DFT results

compound; case; method; remark; result
N dangling bond bonded to three Ga in the Al2O3/GaN(0001) interfacial region; 1.1 Å into the GaN from interface 2, the N face, (000-1), of GaN against Al2O3, total charge +1, reaction: among the atoms of N-H + H on an anion, a step that breaks N-H, Al-O, Al-O, Al-O and O-H and forms N-H, Al-O, O-Al, Al-O and O-H; DFT (r2SCAN); "one path at one site in one model; a more direct path may be much lower; only H's modes are counted; not checked against measurements"; "zero-point vibrational energy (ZPVE) correction to the forward barrier height, with H -0.159 eV; change in forward barrier height due to zero-point energy, deuterated -0.113 eV; zero-point energy correction to the reverse barrier for hydrogen -0.159 eV; ZPE correction to the reverse activation energy (D) -0.112 eV; zero-point energy correction to the reaction energy, with hydrogen 0.000 eV; reaction ZPE change, products minus reactants, with D 0.000 eV"
amorphous InGaZnO4; "Zn atom (bonded to 4 O; 3.26 Å from the defect) at an O vacancy holding two H (charge +2; as one H on metal and a hydroxyl; the missing O was bonded to 1 In and 2 Ga; nearest metals Ga at 1.9 Å, Ga at 2.1 Å, In at 2.3 Å, Zn at 2.9 Å and Zn at 3.1 Å)"; LAK on r²SCAN geometries; "such values missed their lab check; a learned potential made the glass; includes a lasting rearrangement of the glass"; electric quadrupole interaction constant C_Q(⁶⁷Zn) 23.7 MHz
loss of one H atom from adsorbed CH3CH to the Ru(0001) surface, leaving CH2CH* and H*; -; harmonic transition-state theory on optB88-vdW//rev-vdW-DF2; the same calculation in rev-vdW-DF2 missed its lab check on barriers; "log₁₀ of the forward rate constant k_f (s⁻¹) at 200 °C 9.3; log₁₀ of the forward rate constant k_f (s⁻¹) at 300 °C 9.9; log₁₀ of the forward rate constant k_f (s⁻¹) at 400 °C 10.3; log10 of the reverse rate constant in s⁻¹ at 300 °C, per site at unit coverages 7.5"
(0001)-oriented alpha-quartz SiO2 substrate with 9.7 geminal surface hydroxyls per nm²; ordered monolayer of the aminosilane C16H21NSi (O-H* + R-SiMe2(NMe2) → O-SiMe2R* + HNMe2, R = biphenyl-4-yl), Γ = 3.25 molecules nm⁻², 2/cell; optB88-vdW on rev-vdW-DF2 geometries; not checked against measurements; energy of reaction per attached molecule starting from the unfunctionalised substrate and the gas (negative if downhill) -0.83 eV